Computed values

We ran HISS on S_O near the interface of monolayer MoS₂ capped with amorphous HfO₂ (1.2 Å into the amorphous HfO2 from interface 1, at a site bonded to 3 Hf, Fermi level at the VBM of monolayer MoS2, against orthorhombic S8 and O2 molecules) (remark: one site in one model; not checked against measurements) and found that its formation energy of the defect with charge q = 0 is 2.78 eV. We ran HISS on an interstitial C defect in the near-interface region of a SiO₂/4H-SiC(1-100) stack (0.6 Å into the amorphous SiO2 from interface 2, bonded to 1 O + 1 Si at charge +2, bonded to 3 Si at charge -2, Fermi level at the VBM of 4H-SiC, against graphite) (remark: one site in one model; not checked against measurements) and found that its formation energy of the defect with charge q = +2 is 3.65 eV, its formation energy of the defect with charge q = +1 is 3.60 eV and its formation energy of the defect with charge q = 0 is 4.55 eV. We ran rev-vdW-DF2 on CHOH on MeCp-covered Rh(211) (MeCp coverage 1.7 nm⁻²) (lateral cell area: 1.78 nm²) (remark: this method missed its lab check on clean surfaces; the layer has a lower arrangement that the search missed) and found that its formation energy w.r.t. CH₄(g) + H₂O(g) + H₂(g) is 0.65 eV. When a neutral Si vacancy in RhSi (Pnma) (rich limits set by the pure elements or spontaneous vacancies, ignoring other compounds) is calculated with optB86b-vdW on r2SCAN geometries (remark: not checked against measurements), the formation energy under Rh-rich conditions is 1.49 eV and the formation energy under Si-rich conditions is 3.06 eV. We ran HSE06 on substitutional nitrogen (N_O) near the interface in an amorphous Al₂O₃-on-InGaZn₄O₇ stack, both layers amorphous (6.4 Å into the amorphous InGaZn4O7 from interface 1, at a site bonded to 1 Ga + 1 In + 2 Zn, Fermi level at the VBM of amorphous InGaZn4O7, against N2 molecules and O2 molecules) (remark: one site in one model; includes a wider rearrangement of the stack; not converged with the cell's size; not checked against measurements) and found that its formation energy of the defect with charge q = +4 is -1.26 eV and its formation energy of the defect with charge q = +3 is -0.07 eV. When interstitial Ga near the interface in model 2 of a-SiO₂ on a-InGaZnO₄ (0.5 Å into the amorphous InGaZnO4 from interface 2, bonded to 5 O at charge +3, bonded to 1 In + 3 O at charge +1, Fermi level at the VBM of amorphous InGaZnO4, against α-Ga) is calculated with r²SCAN (remark: one site in one model; includes a wider rearrangement of the stack; the defect moves or rebonds away from this site; its depth differs with its charge; not checked against measurements), the formation energy of the defect with charge q = +3 is -5.70 eV. When SiCl₃OCH(CH₂N(CH₃)₂)(CH₃)* on NiSi(010), Ni/Si termination, axis setting b < a < c is calculated with RPBE//rev-vdW-DF2 (remark: the same calculation in rev-vdW-DF2 missed its lab check; the surface itself rearranges; may include a sideways shift of the top layer, which this method favours), the formation energy (against CH4(g), NH3(g), H2O(g), SiH4(g), HCl(g) and H2(g)) is 2.87 eV. When the oxygen vacancy (V_O) close to the interface of gallium-terminated GaAs(001) with Al₂O₃ (4.7 Å into the amorphous Al2O3 from interface 2, the lower cation-terminated (001) face of GaAs against Al2O3, at a site bonded to 4 Al, Fermi level at the VBM of GaAs, against O2 molecules) is calculated with HISS (remark: one site in one model; includes a wider rearrangement of the stack; not converged with the cell's size; a lower structure may be missing; not checked against measurements), the formation energy of the defect with charge q = +2 is 3.96 eV. We ran rev-vdW-DF2 on Cu(cod) adsorbed on Al/Cu-terminated η2-CuAl(001) (axes b < c < a) (cod: 1,5-cyclooctadiene) (remark: this method missed its lab check) and found that its formation energy, ΔE_form, using solid Cu, CH₄ gas and H₂ gas as references is 7.22 eV. When an O vacancy near the interface of Al2O3 on Ge(001) (0.6 Å into the amorphous Al2O3 from interface 2, the lower (001) face of Ge against Al2O3, at a site bonded to 1 Al + 2 Ge, Fermi level at the VBM of Ge, against O2 molecules) is calculated with r²SCAN (remark: one site in one model; includes a wider rearrangement of the stack; not converged with the cell's size; not checked against measurements), the formation energy of the defect with charge q = -2 is 4.93 eV. When atomic H adsorbed on Ni-terminated δ-Ni2Si(100) (axes b < a < c) precovered with 9.6 SiCl per nm² (1.05 nm² cell) is calculated with rev-vdW-DF2 (remark: this method missed its lab check on clean surfaces; an adsorbed state may be short-lived), the ΔEf (vs. H₂(g)) is 0.32 eV and the adsorption energy difference from the bare surface (positive if weaker) is 0.59 eV. When an O vacancy near the interface of amorphous La2O3 on amorphous HfO2 (1.3 Å into the amorphous HfO2 from interface 1, at a site bonded to 3 Hf + 1 La, Fermi level at the VBM of amorphous La2O3, against O2 molecules) is calculated with r²SCAN (remark: one site in one model; the defect moves or rebonds away from this site; a lower structure may be missing; not checked against measurements), the formation energy of the defect with charge q = +2 is 0.22 eV. When Ni(CH₃N(CH₂)CH₂CH₂N(CH₃)CH₃)Cl₂ on Al-terminated NiAl(100) is calculated with rev-vdW-DF2 (remark: this method missed its lab check), the reaction energy of formation from solid nickel and the gases CH₄, NH₃, HCl and H₂ is -0.42 eV. We ran DD-PBE0 on interstitial Cl in amorphous In-Ga-Zn-O with an In:Ga:Zn atomic ratio of 2:3:1 (at a site where it is a chloride anion at net charge -1, Cl bound to neighboring Zn at 2.40 Å and In at 2.50 Å, electron chemical potential at the CBM, μ_Cl = ½μ(Cl₂)) (remark: a learned potential made the glass; not checked against measurements; one site in one model; includes a lasting rearrangement of the glass) and found that its formation energy at charge -1 is -2.43 eV. We ran RPBE//rev-vdW-DF2 on SiH3 adsorbed on Mo(321) precovered with 6.3 I per nm² (1.11 nm² cell) (remark: the same calculation in rev-vdW-DF2 missed its lab check on clean surfaces) and found that its formation energy ΔEf with respect to gaseous SiH₄ and H₂ is -0.71 eV and its adsorption energy difference from the bare surface (positive if weaker) is 1.18 eV. We ran r2SCAN+rVV10//rev-vdW-DF2 on SiHI₂ adsorbed on the Si-terminated NiSi₂(111) surface pre-covered by 6.1 I nm⁻² (lateral cell area: 1.15 nm²) (remark: the same calculation in rev-vdW-DF2 missed its lab check on clean surfaces) and found that its formation energy w.r.t. HI(g) + SiH₄(g) + H₂(g) is -1.72 eV and its adsorption energy difference from the bare surface (positive if weaker) is 0.88 eV. We ran RPBE//rev-vdW-DF2 on CH3NC adsorbed on Al/Ru-terminated RuAl(110) (remark: the same calculation in rev-vdW-DF2 missed its lab check) and found that its formation energy w.r.t. CH₄(g) + NH₃(g) + H₂(g) is 2.73 eV. When SiCl3 adsorbed on Si-terminated Mo3Si(110) precovered with 4.4 Cl per nm² (1.35 nm² cell) is calculated with rev-vdW-DF2 (remark: this method missed its lab check on clean surfaces), the formation energy w.r.t. HCl(g) + SiH₄(g) + H₂(g) is -3.88 eV and the adsorption energy difference from the bare surface (positive if weaker) is -0.15 eV. We ran r2SCAN+rVV10//rev-vdW-DF2 on CH2 adsorbed on Ru(0001) precovered with 1.3 dmpd per nm² (1.59 nm² cell, dmpd: 2,4-dimethylpentadienyl) (remark: the same calculation in rev-vdW-DF2 missed its lab check on clean surfaces) and found that its formation energy ΔEf with respect to gaseous CH₄ and H₂ is 0.43 eV. We ran r2SCAN+rVV10//rev-vdW-DF2 on atomic Pt adsorbed on Si-terminated PtSi(011) (axes b < a < c) precovered with 15.8 Si per nm² (1.58 nm² cell) (remark: the same calculation in rev-vdW-DF2 missed its lab check on clean surfaces; the surface itself rearranges; the search may have missed a lower arrangement of the layer) and found that its E_form relative to bulk Pt is -1.02 eV and its adsorption energy difference from the bare surface (positive if weaker) is -1.53 eV. We ran DD-PBE0 on an O vacancy in amorphous In-Ga-Sn-Zn oxide (In:Ga:Sn:Zn = 2:1:1:2) (mean over sites, Fermi level at the conduction band minimum, against ½O₂) (remark: a learned potential made the glass; not checked against measurements) and found that its formation energy at charge +2 is 3.46 eV. We ran HSE06 on N_O near the Al₂O₃/Al₀.₂₅Ga₀.₇₅N(0001) interface (1.0 Å into the amorphous Al2O3 from interface 1, the Ga face, (0001), of Al0.25Ga0.75N against Al2O3, at a site bonded to 2 Al + 1 Ga, Fermi level at the VBM of Al0.25Ga0.75N, against N2 molecules and O2 molecules) (remark: one site in one model; includes a wider rearrangement of the stack; not converged with the cell's size; not checked against measurements) and found that its formation energy of the defect with charge q = +4 is 1.20 eV and its formation energy of the defect with charge q = +2 is 2.32 eV. We ran r²SCAN on interstitial H near the interface of amorphous Al2O3 on amorphous Si3N4 (3.8 Å into the amorphous Si3N4 from interface 2, bonded to 1 N at charge +1, bonded to 1 Si at charge -1, Fermi level at the VBM of amorphous Si3N4, against H2 molecules) (remark: one site in one model; not converged with the cell's size; its depth differs with its charge; not checked against measurements) and found that its formation energy of the defect with charge q = -1 is 1.21 eV. We ran r2SCAN+rVV10//rev-vdW-DF2 on atomic H adsorbed on Si-terminated NbSi2(10-12) precovered with 16.9 Nb per nm² (1.53 nm² cell) (remark: the same calculation in rev-vdW-DF2 missed its lab check on clean surfaces; the surface itself rearranges; the layer rearranges into a lower form than its reference; an adsorbed state may be short-lived; the layer is metastable) and found that its ΔEf (vs. H₂(g)) is -1.03 eV and its adsorption energy difference from the bare surface (positive if weaker) is -0.48 eV.